Simulation summary

| formula | space group | functional | logarithmic volume derivative of the magnetic moment | bulk modulus of elasticity [GPa] |
|---|---|---|---|---|
| ordered La2In0.5Ga0.5 | #12 | r²SCAN | 1.39 | 35.5 |
| IrNi2 | #12 | r²SCAN | 2.90 | 242 |
| NiRh2Y3 | #164 | r²SCAN | 20.7 | 103 |
| Sr2LaAu | P4mm | r²SCAN | 0.13 | 24.8 |
| Sc3Co2Ge4 | C2/m | r²SCAN | 2.87 | 109 |
| Mg14VZn | P-6m2 | r²SCAN | 0.26 | 43.6 |
| CoPdPt | #63 | r²SCAN | 0.21 | 211 |
| Cl2Eu7F12 | #174 | r²SCAN | 0.01 | 72.4 |